{"compound": "BaPbHf2B4O12", "space_group": "#155", "method": "r²SCAN", "density [g/cm³]": 6.13, "energy above competing phases [meV/atom]": 3, "cohesive energy [eV/atom]": 6.79}
{"compound": "AuAgI2", "space_group": "#15", "method": "HSEsol", "static dielectric constant": 8}
{"compound": "Zr2Sc2O(100)", "space_group": "#227", "method": "r2SCAN+rVV10", "surface energy [J/m²]": 1.1}
{"compound": "Y4Tc6RuRh", "space_group": "P-3m1", "method": "r²SCAN", "density [g/cm³]": 8.76, "energy above competing phases [meV/atom]": 1, "cohesive energy [eV/atom]": 5.79, "states at Fermi level [per eV per atom]": 0.69}